Calculated properties

GaGe2SbTe6 (R3) / r2SCAN+rVV10 / theoretical density: 5.92 g/cc / cohesive energy (E_coh): 3.03 eV atom⁻¹
BiAsO4 (P21/c) / r2SCAN+rVV10 / theoretical density: 7.26 g/cc / signed distance to the hull of all other phases (positive above): 9 meV atom⁻¹ / cohesive energy (E_coh): 4.33 eV atom⁻¹; vs measured: density 7.14 g/cm³ (monoclinic, 298 K)
TiTaSbO₆ (No. 5) / r2SCAN / theoretical density: 6.71 g/cc / signed distance to the hull of all other phases (positive above): 11 meV atom⁻¹ / cohesive energy (E_coh): 6.29 eV atom⁻¹
marcasite-type RuTe₂ / r2SCAN / theoretical density: 8.53 g/cc / signed distance to the hull of all other phases (positive above): -398 meV atom⁻¹ / cohesive energy (E_coh): 4.01 eV atom⁻¹; vs measured: RuTe2 (pyrite, Pa-3): density 9.066 g/cm³
Ga₄SnSb₂Se (No. 121) / r2SCAN+rVV10 / theoretical density: 5.44 g/cc / signed distance to the hull of all other phases (positive above): 47 meV atom⁻¹ / cohesive energy (E_coh): 3.21 eV atom⁻¹
BaZr₂CoNiBiSb₂ (No. 156) / r2SCAN / theoretical density: 7.59 g/cc / signed distance to the hull of all other phases (positive above): 23 meV atom⁻¹ / cohesive energy (E_coh): 4.58 eV atom⁻¹
Be₂SiO₄ (No. 122) / r2SCAN / theoretical density: 3.22 g/cc / signed distance to the hull of all other phases (positive above): 75 meV atom⁻¹ / cohesive energy (E_coh): 6.31 eV atom⁻¹; vs measured: Be2SiO4 (phenakite, R-3): density 2.98 g/cm³ (298 K)
MgCo₂TiO₆ (No. 146) / r2SCAN+U / theoretical density: 5.13 g/cc / signed distance to the hull of all other phases (positive above): 83 meV atom⁻¹
Sr₂Nb₅O₉ (No. 123) / r2SCAN / theoretical density: 6.28 g/cc / signed distance to the hull of all other phases (positive above): 17 meV atom⁻¹ / cohesive energy (E_coh): 6.62 eV atom⁻¹ / density of states at the Fermi level: 0.15 per eV per atom
Sr₃Hf₂S₇ (No. 36), NM calculation / r2SCAN+rVV10 / theoretical density: 4.76 g/cc / cohesive energy (E_coh): 5.54 eV atom⁻¹
NaAu₄Ga₂ (No. 14) / r2SCAN+rVV10 / theoretical density: 12.53 g/cc / signed distance to the hull of all other phases (positive above): -8 meV atom⁻¹ / cohesive energy (E_coh): 3.48 eV atom⁻¹ / density of states at the Fermi level: 0.20 per eV per atom
WSi₂ (No. 66), NM calculation / r2SCAN / theoretical density: 9.91 g/cc / cohesive energy (E_coh): 6.06 eV atom⁻¹ / density of states at the Fermi level: 0.045 per eV per atom; vs measured: WSi2 (C11b, I4/mmm): density 9.87 g/cm³
Al5SiP4 (R3m) / r2SCAN / theoretical density: 2.26 g/cc / signed distance to the hull of all other phases (positive above): 93 meV atom⁻¹ / cohesive energy (E_coh): 4.12 eV atom⁻¹ / density of states at the Fermi level: 0.14 per eV per atom
KB₃Se₅ (No. 18) / r2SCAN / theoretical density: 3.46 g/cc / signed distance to the hull of all other phases (positive above): 36 meV atom⁻¹ / cohesive energy (E_coh): 4.00 eV atom⁻¹
Sc₂WC₂N (No. 164) / revTPSS / theoretical density: 7.78 g/cc / density of states at the Fermi level: 0.30 per eV per atom
Y₄MnGa₁₂ (No. 229) / r2SCAN / theoretical density: 6.57 g/cc / signed distance to the hull of all other phases (positive above): 18 meV atom⁻¹ / cohesive energy (E_coh): 3.73 eV atom⁻¹ / density of states at the Fermi level: 0.26 per eV per atom